Calculated properties

r²SCAN run on L12 NbRu3 (Pm-3m), Au substituting for Ru, 1 in 24 finished: substitution energy E_sub = -0.10 eV
PBEsol run on Sn2Si2Ge3 (P1), neutral germanium vacancy (site 5 of 6), 42-atom supercell (remark: doubtful: a label or description may not fit the structure that was computed) finished: average outward displacement of the defect's nearest neighbors = -0.558 Å
HSE06 run on (010) ordered Mg0.5Hg0.5S surface (Cm), slab thickness = 9.4 Å (remark: doubtful: the cell's symmetry or starting geometry may have kept it from a lower structure) finished: EA = 3.99 eV
r²SCAN run on TiAuAl (P63/mmc), (11-20) surface, 6.6 Å film finished: surface energy σ = 1.71 J m-2